formula, system, functional, remark, result
the (501)[010] symmetric tilt grain boundary in C11b WSi2, -, DFT-r2SCAN, not checked against measurements, work of separation 3.86 J/m²
Σ73 (1 1 12)[1-10] symmetric tilt grain boundary in bcc W, -, DFT-PBEsol, not checked against measurements; may depend on the cell's size, work of separation 6.48 J/m²
the Σ5 (740)/(810)[001] asymmetric tilt grain boundary in diamond-cubic Si, -, DFT-HSE06, not checked against measurements, work of separation 2.86 J/m²
(112)[1-10] symmetric tilt grain boundary in θ-CuAl2, -, DFT-PBEsol, not checked against measurements; a lower structure may exist, work of separation 2.48 J/m²
Σ25(430)[001] symmetric tilt GB in fcc Au, -, DFT-PBEsol, not checked against measurements; may depend on the cell's size, work of separation 2.12 J/m²
symmetrical tilt grain boundary (11-23)[1-100] in hcp titanium, -, DFT-r2SCAN, not checked against measurements; r2SCAN puts another bulk phase lower; the work of separation may be too high; may not be converged; may depend on the cell's size; the boundary is a wide layer, work of separation 3.63 J/m²
Σ3 [1-10] (552)_1/(112)_2 asymmetric tilt boundary in a bcc Ta bicrystal, -, RPBE, not checked against measurements; may depend on the cell's size, work of separation 3.91 J/m²
symmetrical tilt grain boundary (22-43)[1-100] in hcp rhenium, -, DFT-r2SCAN, not checked against measurements; may depend on the cell's size, work of separation 5.90 J/m²
Σ59(553)[1-10] symmetric tilt GB in fcc Ag, -, DFT-r2SCAN, not checked against measurements, work of separation 1.54 J/m²
"Nb (bcc) Sigma 11 CSL grain boundary (symmetric tilt, plane (113), rotation axis [1-10])", -, DFT-PBEsol, not checked against measurements, work of separation 4.22 J/m²
the Σ83 (735)[11-2] symmetric tilt grain boundary in fcc Rh, -, RPBE, not checked against measurements, work of separation 3.00 J/m²
the Σ3 (112)[1-10] symmetric tilt grain boundary in fcc Ir, -, DFT-r2SCAN, not checked against measurements, work of separation 4.98 J/m²
the (10-15) twin boundary in WC-type MoP, -, DFT-r2SCAN, not checked against measurements; a lower structure may exist, work of separation 3.46 J/m²
Σ83 (735)[11-2] symmetric tilt grain boundary in diamond-cubic Ge, -, DFT-r2SCAN, not checked against measurements; may depend on the cell's size, work of separation 1.63 J/m²
Σ83 (735)[11-2] symmetric tilt grain boundary in fluorite CoSi2, -, RPBE, not checked against measurements; may include another fault beside the boundary; a lower structure may exist; may depend on the cell's size, work of separation 2.25 J/m²
(11-23)-twin boundary in WC-prototype TaN, -, DFT-r2SCAN, not checked against measurements, work of separation 3.90 J/m²
the Σ33 (554)[1-10] symmetric tilt grain boundary in fcc Cu, -, RPBE, not checked against measurements; the work of separation may be too high; may not be converged; may depend on the cell's size, work of separation 1.94 J/m²
the C11b MoSi2(110) / 11.3 N atoms per nm² / C11b MoSi2(110) junction, "listed from the bottom up, close-packed rows parallel", DFT-r2SCAN, this method missed its lab check; an idealized interface; the parted faces rebuild; a lower structure may exist, work of separation (at the weakest cut) 1.98 J/m²
the Σ17 (530)[001] symmetric tilt grain boundary in bcc Fe, -, DFT-PBEsol, not checked against measurements, work of separation 4.34 J/m²
the Σ3 (111)[1-10] symmetric tilt grain boundary in CsCl-type IrAl, -, DFT-PBEsol, not checked against measurements, work of separation 3.76 J/m²
bcc Mo(110)/Si (7.1 atoms/nm²)/bcc Mo(110) interface, "listed in order from bottom to top, close-packed rows aligned in plane", DFT-PBEsol, the same calculation in r2SCAN missed its lab check; an idealized interface; the parted faces rebuild; a lower structure may exist, work of separation (at the weakest cut) 5.05 J/m²
the CsCl-type NiAl(110) / 3.4 N atoms per nm² / CsCl-type NiAl(110) junction, "listed from the bottom up, close-packed rows parallel", DFT-r2SCAN, this method missed its lab check; an idealized interface, work of separation (at the weakest cut) 2.91 J/m²
the hcp Ru(0001) / 7.1 N atoms per nm² / fcc Rh(111) junction, "listed from the bottom up, strained by up to 0.3%, close-packed rows parallel", DFT-r2SCAN, this method missed its lab check; an idealized interface; it has moments that may be an artifact, work of separation (at the weakest cut) 2.87 J/m²
6.9 C atoms per nm² between two hcp Ru(10-10) crystals, "listed in order from bottom to top, close-packed rows aligned in plane", DFT-PBEsol, the same calculation in r2SCAN missed its lab check; an idealized interface, work of separation (at the weakest cut) 5.51 J/m²